DFT results

YMg2Fe9 (#166) was studied in r2SCAN, where its net magnetic moment μ equals 1.84 Bohr magnetons per atom.
Within r2SCAN, CsK2Ag3As2 (#166) is found to have a net magnetic moment μ of 0.00 Bohr magnetons per atom.
Mn5Ga8 (#160) was studied in r2SCAN, where its net magnetic moment μ equals 0.00 Bohr magnetons per atom.
V5Te8 (#12) was studied in r2SCAN+rVV10, where its net magnetic moment μ equals 0.71 Bohr magnetons per atom.
Within r2SCAN+U, Li4Ni3Mn3W2O16 (#8) is found to have a net magnetic moment μ of 0.04 Bohr magnetons per atom.
Zr5Sn3 (#193) was studied in r2SCAN, where its net magnetic moment μ equals 0.00 Bohr magnetons per atom.
Within PBEsol, B20 chromium monogermanide (#198) is found to have a net magnetic moment μ of 0.36 Bohr magnetons per atom.
Within r2SCAN+U, BiCo2O6 (P-31m) is found to have a net magnetic moment μ of 0.11 Bohr magnetons per atom.
Within r2SCAN, Nb3Al2 (#139) is found to have a net magnetic moment μ of 0.00 Bohr magnetons per atom.
Within r2SCAN, sodium hexathiohypodiphosphate (#12) is found to have a net magnetic moment μ of 0.00 Bohr magnetons per atom.
Within r2SCAN, MgBe2P2 (#164) is found to have a net magnetic moment μ of 0.00 Bohr magnetons per atom.
iron(II) oxide (#15) was studied in HSE06, where its net magnetic moment μ equals 0.00 Bohr magnetons per atom.